DFT results

Crystal; Symmetry; Case; Method; Remark; Result
monoclinic Cd1 Hg1 Se4 Zn2; Pm, no. 6; -; WC; doubtful: it includes the strain energy of another functional's geometry; mixing enthalpy with respect to Pmn21 HgZnSe2 and Pmn21 CdZnSe2 0.683 meV/atom
tetragonal Bi4 Ca1 Cs4 Mg2 Sr1; I-42m, no. 121; -; HSE06; -; mean atomic volume 43.3 Å³ per atom
WMo2VS8; P3m1; Br substituting for S (site 4 of 8), 1 in 24; HSE06+D3(BJ); -; "total magnetization of the cell 1.979 μB; largest atomic spin magnetic moment 0.715 μB"
LaGe3; R-3m; Si substituting for Ge (12-fold site), 2.78% Si; TASK; doubtful; DOS near EF (about ±0.4 eV) 0.409 states/eV per atom
Mg3BN3; P4/mmm; (110) surface, 4.4 Å film; HSE12s; -; theoretical bandgap energy 2.03 eV
orthorhombic O1 Se2 Sn1 Y1; Cmme, no. 67; Zr-for-Y substitution (ZrY), substituted fraction x = 1/6; rVV10; -; DOS near EF (about ±0.4 eV) 0.154 states/eV per atom
orthorhombic Ni3 O8 V2; Cmce, no. 64; Zn-for-vanadium substitution (Zn_V), substituted fraction x = 1/4; HSE06; doubtful: it includes the strain energy of another functional's geometry; substitutional energy 9.07 eV
Hg1 S2 Zn1; -; (11-20) film, film thickness ~8 Å, plane indexed on the ordered lattice, Te replacing the outermost S atoms; HSE06; -; theoretical bandgap energy 2.39 eV
NbVSb4; Cm; -; rev-vdW-DF2; -; DOS near EF (about ±0.4 eV) 0.379 states/eV per atom
trigonal Hf6 Sb2 V1; P31m, no. 157; -; r2SCAN; -; "length of lattice vector a 7.674 Å; lattice constant c 3.721 Å"
tetragonal Al1 Nb2 Ru3; P4/mmm, no. 123; (110) face, t_film = 8.7 Å; BEEF-vdW; -; vacuum work function 4.59 eV
InSb3S6; Cmc21; sheet, 1 layer; TASK; -; VBM depth below vacuum 6.15 eV
trigonal C4 Nb1 Si2 W1; P3m1, no. 156; neutral Si vacancy (VSi) (site 1 of 2), simulation box of 32 atoms; r2SCAN+SOC; -; DOS near EF (about ±0.4 eV) 0.386 states/eV per atom
tetragonal Ga4 La1 Rh1 Si2; P4/mmm, no. 123; -; PBEsol; -; K0 102 GPa
trigonal BaSi2; -; neutral H in an interstitial position (H_i), 27-atom simulation cell, Ba-rich chemical potentials; PET-OMAD-S (machine-learned potential); -; E_f 0.00 eV
cubic Cd1 Se1; Fm-3m, no. 225; Sr-for-Cd substitution (SrCd), substituted fraction x = 1/16; r2SCAN+SOC; -; substitutional energy -3.18 eV
trigonal F1 Ga1 S1; P3m1, no. 156; -; HSE06+D3; -; theoretical bandgap energy 4.58 eV
trigonal S1 Zn1; P3m1, no. 156; Fe-for-Zn substitution (FeZn) (site 1 of 8), substituted fraction x = 1/24; r2SCAN; -; "total magnetization of the cell 4 μB; largest atomic spin magnetic moment 3.400 μB"
CaCu6O8; Fm-3m; -; PBEsol+DMFT; -; "largest persistent d-electron local moment in the paramagnet 0.377 μB; maximum equal-time d-shell moment 0.881 μB"
NbRh; P4/mmm; Co substituting for Nb, 1 in 16; PBEsol; -; DOS near EF (about ±0.4 eV) 0.813 states/eV per atom
monoclinic Se7 Ta2 Te1 W2; Pm, no. 6; -; rVV10; -; K0 47 GPa
monoclinic Br1 Cl2 Cs1 Hg1; P21/m, no. 11; -; HSE06; doubtful: it relaxed to a cell whose proportions differ from the given one's by over 8%; enthalpy of formation -1.27 eV/atom
orthorhombic GeS; -; sheet, thickness 1 layer; rev-vdW-DF2; doubtful: it relaxed to a cell whose proportions differ from the given one's by over 8%; enthalpy of formation -0.27 eV/atom
tetragonal Ag2 Ba1 Zn2; I4/mmm, no. 139; (100) face, t_film = 9.4 Å; TM; -; vacuum work function 3.25 eV